{"formula": "amorphous SiO₂ with 4.1 OH/nm²", "case": "reaction Ru(chd)(CO)3 → Ru(chd)(CO)2* + CO (Ru(chd)(CO)3 = tricarbonyl(1,3-cyclohexadiene)ruthenium) at a full inhibitor layer of trimethoxy(propyl)silane (bound by Si(nPr)(OMe)3 + H* → SiC5H13O2* + CH4O; 2.8 per nm²), 1.45 nm² supercell, gas pressure 10 Pa", "xc": "transition-state theory on ωB97M-V//r2SCAN+rVV10", "remark": "not checked against measurements; from a constrained structure, not a true saddle; one patch of a glass that a learned potential made; the final products' energy is unknown; the slab has a lower form; with estimated vibrations", "log₁₀ of the net reaction rate per surface site (s⁻¹) at 150 °C, side reactions ignored": -38.2, "log₁₀ of the net reaction rate per surface site (s⁻¹) at 250 °C, side reactions ignored": -30.9, "log₁₀ of the net reaction rate per surface site (s⁻¹) at 350 °C, side reactions ignored": -26.0}
{"formula": "amorphous HfO₂ with 6.7 OH/nm²", "case": "reaction [C4H9S]* + HfCp(NMe2)3 → NMe2* + [C4H9S]Hf(C5H5)(NMe2)2 (HfCp(NMe2)3 = (cyclopentadienyl)tris(dimethylamido)hafnium) at a full inhibitor layer of butanethiol (bound by BuSH + OH* → C4H9S* + H2O; 3.3 per nm²), 1.19 nm² supercell, gas pressure 10 Pa", "xc": "transition-state theory on optB88-vdW//r2SCAN+rVV10", "remark": "not checked against measurements; from a constrained structure, not a true saddle; one patch of a glass that a learned potential made; with estimated vibrations", "log₁₀ of the net reaction rate per surface site (s⁻¹) at 150 °C, side reactions ignored": -8.4, "log₁₀ of the net reaction rate per surface site (s⁻¹) at 250 °C, side reactions ignored": -7.5, "log₁₀ of the net reaction rate per surface site (s⁻¹) at 350 °C, side reactions ignored": -6.8}
{"formula": "a-Si₃N₄ with an areal density of 4.3 per nm² for NH₂ and 4.3 per nm² for NH", "case": "reaction N-H* + Ru(dmpd)2 → N-Ru(dmpd)* + Hdmpd (Ru(dmpd)2 = bis(2,4-dimethylpentadienyl)ruthenium) at a full inhibitor layer of acetylacetone (enol) (bound by Hacac + NH2* → C5H7O2* + NH3; 3.4 per nm²), less one molecule per cell,, 1.16 nm² supercell, gas pressure 10 Pa", "xc": "transition-state theory on HSE06-D3(BJ)//r2SCAN+rVV10", "remark": "not checked against measurements; a higher saddle may lie on the way; its edge-sharing tetrahedra may be unusually reactive; one patch of a glass that a learned potential made; the slab has a lower form; with estimated vibrations", "log₁₀ of the net reaction rate per surface site (s⁻¹) at 150 °C, side reactions ignored": -29.1, "log₁₀ of the net reaction rate per surface site (s⁻¹) at 250 °C, side reactions ignored": -23.7, "log₁₀ of the net reaction rate per surface site (s⁻¹) at 350 °C, side reactions ignored": -20.1}
{"formula": "amorphous Al₂O₃ with 7.2 OH/nm²", "case": "reaction O-H* + Mo(NtBu)2(NMe2)2 → O-Mo(NtBu)2(NMe2)* + HNMe2 (Mo(NtBu)2(NMe2)2 = bis(tert-butylimido)bis(dimethylamido)molybdenum) at a full inhibitor layer of bis(dimethylamino)dimethylsilane (bound by SiMe2(NMe2)2 + H* → SiC4H12N* + C2H7N; 1.8 per nm²), less one molecule per cell,, 1.11 nm² supercell, gas pressure 10 Pa", "xc": "transition-state theory on ωB97M-V//r2SCAN+rVV10", "remark": "not checked against measurements; crowded by its periodic images; from a constrained structure, not a true saddle; one patch of a glass that a learned potential made; the slab has a lower form; the top may be a constrained point on the way into the layer; with estimated vibrations", "log₁₀ of the net reaction rate per surface site (s⁻¹) at 150 °C, side reactions ignored": 3.2, "log₁₀ of the net reaction rate per surface site (s⁻¹) at 250 °C, side reactions ignored": 2.1, "log₁₀ of the net reaction rate per surface site (s⁻¹) at 350 °C, side reactions ignored": 1.2}
{"formula": "bare TiN(100)", "case": "reaction [CH3S]* + Ru(tmm)(CO)3 → [CH3S]Ru(tmm)(CO)2* + CO (Ru(tmm)(CO)3 = tricarbonyl(trimethylenemethane)ruthenium) at a full inhibitor layer of methanethiol (bound by MeSH → CH3S* + ½ H2; 6.2 per nm²), less one molecule per cell,, 1.78 nm² cell, gas at 10 Pa", "xc": "transition-state theory on optB88-vdW//r2SCAN+rVV10", "remark": "not checked against measurements; an unconfirmed saddle; with estimated vibrations", "log₁₀ of the net reaction rate per surface site (s⁻¹) at 150 °C, side reactions ignored": -18.1, "log₁₀ of the net reaction rate per surface site (s⁻¹) at 250 °C, side reactions ignored": -15.1, "log₁₀ of the net reaction rate per surface site (s⁻¹) at 350 °C, side reactions ignored": -13.0}
{"formula": "clean tungsten (110) surface", "case": "reaction MoOF4 → MoF4* + O*, 1.13 nm² supercell, gas pressure 10 Pa", "xc": "transition-state theory on rev-vdW-DF2//r2SCAN+rVV10", "remark": "this method missed its lab check on sticking probabilities; a higher saddle may lie on the way; a structure isn't fully relaxed; the adsorbed molecule has a nearly broken bond", "log₁₀ of the net reaction rate per surface site (s⁻¹) at 150 °C, side reactions ignored": 4.3, "log₁₀ of the net reaction rate per surface site (s⁻¹) at 250 °C, side reactions ignored": 4.2, "log₁₀ of the net reaction rate per surface site (s⁻¹) at 350 °C, side reactions ignored": 4.2, "log₁₀ of the net reaction rate per surface site (s⁻¹) at 450 °C, side reactions ignored": 4.1}
{"formula": "clean ruthenium (0001) surface", "case": "reaction HfCp(NMe2)3 → Hf(C5H5)(NMe2)2* + NMe2* (HfCp(NMe2)3 = (cyclopentadienyl)tris(dimethylamido)hafnium) at a full inhibitor layer of HCOOH (bound by HCOOH → CHO2* + ½ H2; 7.6 per nm²), 1.57 nm² supercell, gas pressure 10 Pa", "xc": "transition-state theory on rev-vdW-DF2//r2SCAN+rVV10", "remark": "not checked against measurements; a structure isn't fully relaxed; from a constrained structure, not a true saddle; its electronic state is in doubt; the final products' energy is unknown; the inhibitors move aside, over an unknown barrier; with estimated vibrations", "log₁₀ of the net reaction rate per surface site (s⁻¹) at 150 °C, side reactions ignored": -58.4, "log₁₀ of the net reaction rate per surface site (s⁻¹) at 250 °C, side reactions ignored": -48.6, "log₁₀ of the net reaction rate per surface site (s⁻¹) at 350 °C, side reactions ignored": -41.9}
{"formula": "clean molybdenum (110) surface", "case": "reaction Mo(NtBu)2(NMe2)2 → Mo(NtBu)(NMe2)2* + NtBu* (Mo(NtBu)2(NMe2)2 = bis(tert-butylimido)bis(dimethylamido)molybdenum) at a full inhibitor layer of acetic acid (bound by AcOH → C2H3O* + O* + ½ H2; 3.9 per nm²), less one molecule per cell,, 1.54 nm² supercell, gas pressure 10 Pa", "xc": "transition-state theory on optB88-vdW//r2SCAN+rVV10", "remark": "not checked against measurements; from a constrained structure, not a true saddle; the inhibitors move aside, over an unknown barrier; with estimated vibrations", "log₁₀ of the net reaction rate per surface site (s⁻¹) at 150 °C, side reactions ignored": -11.6, "log₁₀ of the net reaction rate per surface site (s⁻¹) at 250 °C, side reactions ignored": -10.2, "log₁₀ of the net reaction rate per surface site (s⁻¹) at 350 °C, side reactions ignored": -9.6}
{"formula": "amorphous TiO2 with 4.1 OH per nm²", "case": "reaction TiCl4 → TiCl3* + Cl*, 1.46 nm² cell, gas at 10 Pa", "xc": "transition-state theory on HSE06-D3(BJ)//r2SCAN+rVV10", "remark": "r2SCAN+rVV10 missed its lab check on sticking probabilities; one patch of a glass that a learned potential made; the adsorbed molecule has a nearly broken bond; the product can fall back, so it assumes a further step that takes 1 s; with estimated vibrations", "log₁₀ of the net reaction rate per surface site (s⁻¹) at 150 °C, side reactions ignored": -4.7, "log₁₀ of the net reaction rate per surface site (s⁻¹) at 250 °C, side reactions ignored": -3.8, "log₁₀ of the net reaction rate per surface site (s⁻¹) at 350 °C, side reactions ignored": -3.4, "log₁₀ of the net reaction rate per surface site (s⁻¹) at 450 °C, side reactions ignored": -4.4}
{"formula": "bare Cu(111)", "case": "reaction Ru(dmbd)(CO)3 → Ru(dmbd)(CO)2* + CO* (Ru(dmbd)(CO)3 = tricarbonyl(2,3-dimethylbutadiene)ruthenium) at a full inhibitor layer of ethanol (bound by EtOH → C2H5O* + ½ H2; 4.7 per nm²), 1.48 nm² cell, gas at 10 Pa", "xc": "transition-state theory on r2SCAN+rVV10", "remark": "not checked against measurements; from a constrained structure, not a true saddle; the inhibitors move aside, over an unknown barrier; the product can fall back, so it assumes a further step that takes 1 s; with estimated vibrations", "log₁₀ of the net reaction rate per surface site (s⁻¹) at 150 °C, side reactions ignored": -23.4, "log₁₀ of the net reaction rate per surface site (s⁻¹) at 250 °C, side reactions ignored": -22.1, "log₁₀ of the net reaction rate per surface site (s⁻¹) at 350 °C, side reactions ignored": -21.2}
{"formula": "amorphous WO₃ slab with a surface OH density of 4.1 per nm², modeling the native oxide on tungsten", "case": "reaction MoOCl4 → MoOCl3* + Cl*, 1.46 nm² supercell, gas pressure 10 Pa", "xc": "transition-state theory on r2SCAN+rVV10", "remark": "this method missed its lab check on sticking probabilities; one patch of a glass that a learned potential made; the product can fall back, so it assumes a further step that takes 1 s; with estimated vibrations", "log₁₀ of the net reaction rate per surface site (s⁻¹) at 150 °C, side reactions ignored": -0.7, "log₁₀ of the net reaction rate per surface site (s⁻¹) at 250 °C, side reactions ignored": -3.3, "log₁₀ of the net reaction rate per surface site (s⁻¹) at 350 °C, side reactions ignored": -5.1, "log₁₀ of the net reaction rate per surface site (s⁻¹) at 450 °C, side reactions ignored": -6.4}